Computed values

Q: What does DFT (PBEsol) give for a (100)-oriented slab of SrPtAuSn2 (around 9 Å in thickness, indices relative to the ordered structure's axes, outermost Sn exchanged for Pb)?
A: The average nearest-neighbor distance is 2.788 Å, the height difference Δz between the highest and lowest atoms is 8.411 Å and the substituent–host NN distance in the slab is 2.738 Å.

Task: estimate the vdW-DF2 result for a neutral phosphorus vacancy (V_P) (site 1 of 6) in Nb4AsP3 (Pm, No. 6) (32-atom cell, μi = μi(pure element)) (remark: doubtful: it includes the strain energy of another functional's geometry).
Answer: defect formation energy 3.16 eV

Q: What does r2SCAN meta-GGA give for Y2CrPt3Si4 (P-4m2, No. 115)?
A: The cell parameter a is 4.081 Å and the c-axis length is 10.24 Å.

Q: What does DFT (PBEsol) give for the (101) surface of ThAsS (P4/nmm) (14.3 Å film)?
A: The vacuum work function is 3.96 eV.

Q: What does DFT (PBEsol) give for carbon replacing nitrogen (C_N) (next to 1 Hf and 5 Ti) in HfZr2Ti5N4 (Pmm2, No. 25) (1 out of 12)?
A: The ΔE_sub is 2.07 eV.

Q: What does r2SCAN meta-GGA give for SrYGa4 (I-4m2)?
A: The average volume per atom is 22.8 Å³ per atom.

Task: estimate the r2SCAN meta-GGA result for a neutral phosphorus vacancy (V_P) (next to 4 Al) in GaAl2P3 (P6_3mc, No. 186) (36-site supercell).
Answer: mean outward relaxation of the nearest neighbours around the defect -0.214 Å and maximum host-atom displacement 0.332 Å

Q: What does MS0 give for Rb2Cd2OSe2 (C2/m)?
A: The electron effective mass m* is 0.24 m0.

Q: What does r2SCAN+D3(BJ)-ATM give for gallium replacing tellurium (Ga_Te) in a sheet of TeSe2 (1 out of 16)?
A: The ΔE_sub is -1.00 eV.

Task: estimate the MACE-MPA-0 (machine-learned potential) result for a CrRh(100) slab (Cmmm, No. 65) (8.6 Å thick layer).
Answer: γ_surf 2.40 J/m^2

Task: estimate the rev-vdW-DF2 result for antimony replacing sulfur (Sb_S) (site 7 of 7) in Nb2W2S7Se (P3m1, No. 156) (Sb doping level: 4.76%).
Answer: mean density of states in a window of roughly ±0.4 eV centred on EF 0.387 states/eV per atom

Q: What does DFT-LDA give for O substituting for Cl (6-fold site) in Tl5Cl3Br2 (C2/m) (11.1% O) (remark: doubtful: the moment doesn't fit the electron count, so bands are partly filled on this k-mesh)?
A: The total spin magnetic moment of the cell is 0.608 μB and the largest atomic spin magnetic moment is 0.285 μB.

Q: What does PET-OMAD-S (machine-learned potential) give for a neutral He interstitial in SrCuP (P-6m2) (24-atom cell, from the pure elements)?
A: The defect formation energy is 0.93 eV.

Task: estimate the HSE06 hybrid DFT result for germanium replacing carbon (Ge_C) (site 1 of 3) in Zr6C5 (C2/m, No. 12) (1 out of 15) (remark: doubtful: it includes the strain energy of another functional's geometry).
Answer: ΔE_sub 2.86 eV

Task: estimate the DFT (PBEsol) result for a Cd4SnS5(001) slab (I4/mmm, No. 139) (13.6 Å thick layer) (remark: doubtful).
Answer: vacuum work function 4.21 eV

Task: estimate the r2SCAN meta-GGA result for a BaCaAu2(110) slab (P4/mmm, No. 123) (10.6 Å thick layer) (remark: doubtful).
Answer: mean density of states in a window of roughly ±0.2 eV centred on EF 0.674 states/eV per atom

Task: estimate the HSE06 hybrid DFT result for a CsMo3S3(0001) slab (P6_3/m, No. 176) (8.8 Å thick layer).
Answer: ionisation energy 4.15 eV

Task: estimate the rVV10 result for BaSe2O5 (C2/c, No. 15).
Answer: electron effective mass m* 1.04 m0

Task: estimate the r2SCAN meta-GGA result for Si3C (Cmcm, No. 63).
Answer: mean density of states in a window of roughly ±0.2 eV centred on EF 0.076 states/eV per atom

Task: estimate the r2SCAN meta-GGA result for a LaCu2F6(010) slab (C2/m, No. 12) (8.1 Å thick layer).
Answer: γ_surf 0.44 J/m^2

Q: What does B1WC give for Hf2ZrNiPd3As4 (Cm, No. 8) (remark: doubtful: it includes the strain energy of another functional's geometry)?
A: The alloy formation enthalpy from the I-42m parent compounds Hf2ZrNi4As4 and Hf2ZrPd4As4 is 3.507 meV per atom.

Task: estimate the BLYP result for ScAl2Te4 (Imma, No. 74) (remark: doubtful: it includes the strain energy of another functional's geometry).
Answer: enthalpy of formation -0.71 eV/atom

Q: What does HSE06 hybrid DFT give for a SrMgZn(11-20) slab (P-6m2, No. 187) (7.2 Å thick layer)?
A: The vacuum work function is 2.98 eV.

Q: What does HSE12s give for a neutral carbon vacancy (V_C) (site 1 of 3) in HfTi3Mo4C8 (P2/m, No. 10) (32-site supercell)?
A: The mean density of states in a window of roughly ±0.4 eV centred on EF is 0.265 states/eV per atom.